an O vacancy in amorphous Ga-Zn oxide (Ga:Zn = 1:5), 150-atom sample no. 7 | HSE06 (relaxed in HSE06) + transition-state theory with r2SCAN prefactors (remark: a learned potential made the glass; not checked against measurements; corrected for the glass's own relaxation) | log₁₀(D / cm² s⁻¹) at 100 °C for E<sub>F</sub> = E<sub>CBM</sub>, including trapping at q = 0 -22.6 | log₁₀(D / cm² s⁻¹) at 200 °C for E<sub>F</sub> = E<sub>CBM</sub>, including trapping at q = 0 -18.1 | log₁₀(D / cm² s⁻¹) at 300 °C for E<sub>F</sub> = E<sub>CBM</sub>, including trapping at q = 0 -15.2 | log₁₀(D / cm² s⁻¹) at 400 °C for E<sub>F</sub> = E<sub>CBM</sub>, including trapping at q = 0 -13.2